NaCl-type barium polonide by r²SCAN+rVV10 -> shear modulus G 17 GPa, modulus of elasticity 43 GPa
1T-platinum ditelluride by r²SCAN+rVV10 -> shear modulus G 35 GPa, modulus of elasticity 88 GPa